The ligand transfer F* + AlCl3 → Cl* + AlFCl2, which hands Cl to a top Li atom (originally bonded to 5 F) on LiF(100) slab (A = 1.18 nm² per surface cell) was studied in r2SCAN+rVV10, where its Bader charge of the reacting Li atom at the transition state equals 0.92 e, its Bader charge of the reacting F atom at the transition state equals -0.93 e, its Bader charge of the reacting Al atom at the transition state equals 2.53 e and its Bader charge of the reacting Cl atom at the transition state equals -0.86 e.